First-principles data

IrRh$_{3}$Sr$_{2}$ (space group R$\bar{3}$m, #166), (01$\bar{1}$2) surface, outermost layer half a plane of Rh, subsurface Sr; r2SCAN; mean in-plane tensile surface stress: 1.6 N/m
InRh$_{2}$Y$_{2}$ (space group Immm, #71), (011) surface, outermost layer half a plane of In, subsurface Rh; r2SCAN; mean in-plane tensile surface stress: 1.4 N/m
Al$_{3}$ZnSc$_{3}$Ge$_{2}$ (space group P$\bar{6}$2m, #189), (10$\bar{1}$0) surface, outermost layer Sc, subsurface Ge; r2SCAN; mean in-plane tensile surface stress: 1.1 N/m
V$_{4}$SrO$_{8}$ (space group C2/m, #12), (001) surface, outermost layer half a plane of Sr, subsurface 4 O; r2SCAN; mean in-plane tensile surface stress: 0.0 N/m
La2NiO4 (space group I4/mmm), (001) surface, ending in O over La; r2SCAN+U; mean in-plane tensile surface stress: 4.6 N/m
Gd2Ru2O7 (space group Fd-3m), (100) surface, ending in half a plane of Gd2Ru2 over O; r2SCAN; mean in-plane tensile surface stress: -1.1 N/m
VHfP (space group Pnma, #62), (100) surface, outermost layer P, subsurface V; r2SCAN; mean in-plane tensile surface stress: 2.3 N/m
Al$_{2}$CoMn (space group P4/mmm, #123), (110) surface, outermost layer half a plane of MnCo, subsurface 2 Al; r2SCAN; mean in-plane tensile surface stress: 1.4 N/m
Mn3Au11 (space group C2/m), (20-1) surface, ending in half a plane of Au over Au, Au, Au and Mn; r2SCAN; mean in-plane tensile surface stress: 1.3 N/m
TiZrPb$_{2}$O$_{6}$ (space group P4mm, #99), (110) surface, outermost layer half a plane of Pb$_{2}$O$_{2}$, subsurface ZrTiO$_{4}$; r2SCAN; mean in-plane tensile surface stress: 1.4 N/m
GaCo$_{3}$ (space group Fm$\bar{3}$m, #225), (110) surface, outermost layer GaCo3, subsurface GaCo3; r2SCAN; mean in-plane tensile surface stress: 2.8 N/m
VTbB$_{4}$ (space group Pbam, #55), (100) surface, outermost layer B (out of TbVB$_{2}$), subsurface B, TbVB (out of TbVB$_{2}$) and B; r2SCAN; mean in-plane tensile surface stress: 0.4 N/m
PdBa$_{2}$O$_{2}$F$_{2}$ (space group I4/mmm, #139), (101) surface, outermost layer half a plane of PdO, subsurface F; r2SCAN; mean in-plane tensile surface stress: 0.7 N/m
FeCu$_{3}$S$_{4}$ (space group I$\bar{4}$2m, #121), (101) surface, outermost layer half a plane of Cu, subsurface S, Cu, S and Fe; r2SCAN; mean in-plane tensile surface stress: -0.1 N/m
ZnAgNiLa$_{2}$ (space group P2$_{1}$/m, #11), (10$\bar{1}$) surface, outermost layer La, subsurface Ag; r2SCAN; mean in-plane tensile surface stress: 0.0 N/m
MoScCa$_{2}$O$_{6}$ (space group P2$_{1}$/c, #14), (10$\bar{1}$) surface, outermost layer O, subsurface O and O; r2SCAN+U; mean in-plane tensile surface stress: 2.2 N/m
Ba$_{3}$GeO$_{5}$ (space group P4/ncc, #130), (100) surface, outermost layer Ba, subsurface O; r2SCAN; mean in-plane tensile surface stress: 0.4 N/m
GeSb4S7 (space group P21/m), (103) surface, ending in S over S, half a plane of Ge2S2, Sb, Sb, S, Sb and S; r2SCAN+rVV10; mean in-plane tensile surface stress: 0.1 N/m
Zn$_{13}$Co (space group C2/m, #12), (100) surface, outermost layer Zn, subsurface 2 Zn; r2SCAN; mean in-plane tensile surface stress: 2.1 N/m
Al$_{9}$Sr$_{5}$ (space group R$\bar{3}$m, #166), (10$\bar{1}$1) surface, outermost layer half a plane of Sr, subsurface Sr and Al; r2SCAN; mean in-plane tensile surface stress: 0.5 N/m
Ta$_{3}$B$_{2}$ (space group P4/mbm, #127), (100) surface, outermost layer Ta, subsurface B; r2SCAN; mean in-plane tensile surface stress: 2.9 N/m
PdMg$_{6}$ (space group Cmcm, #63), (110) surface, outermost layer Mg, subsurface 2 Mg; r2SCAN; mean in-plane tensile surface stress: 0.4 N/m
ThCr2Si2-type Pd$_{2}$SrSb$_{2}$ (space group I4/mmm, #139), (101) surface, outermost layer half a plane of Sr, subsurface Pd; r2SCAN; mean in-plane tensile surface stress: 0.7 N/m
Sr3CaCu4O8 (space group Pmmm), (010) surface, ending in half a plane of Cu4O4 over Sr3CaO4; r2SCAN; mean in-plane tensile surface stress: 2.4 N/m
Zr9S2 (space group I41/amd), (110) surface, ending in 2 Zr over 2 Zr and 2 Zr; r2SCAN; mean in-plane tensile surface stress: 1.2 N/m
AgLa$_{3}$GeS$_{7}$ (space group P6$_{3}$, #173), (10$\bar{1}$0) surface, outermost layer half a plane of Ag, subsurface S; r2SCAN; mean in-plane tensile surface stress: 1.0 N/m
tetragonal Nb$_{3}$Si, (100) surface, outermost layer Nb, subsurface Si; r2SCAN; mean in-plane tensile surface stress: 3.1 N/m
HoLi$_{3}$Sb$_{2}$ (space group P$\bar{3}$m1, #164), (0001) surface, outermost layer half a plane of Li, subsurface Li and Sb; r2SCAN; mean in-plane tensile surface stress: 0.0 N/m
Sr2IrO5 (space group Pnma), (001) surface, ending in SrO over 2 O; r2SCAN; mean in-plane tensile surface stress: 0.7 N/m
RhSbS (space group P213), (210) surface, ending in S over S and 2 Rh; r2SCAN; mean in-plane tensile surface stress: 1.0 N/m
InTe$_{2}$Se (space group P2$_{1}$/m, #11), (10$\bar{1}$) surface, outermost layer TeSe, subsurface Te; r2SCAN+rVV10; mean in-plane tensile surface stress: 0.5 N/m
Rb3Sc2Cl9 (space group R-3c), (01-12) surface, ending in half a plane of Cl over Rb; r2SCAN+rVV10; mean in-plane tensile surface stress: 0.3 N/m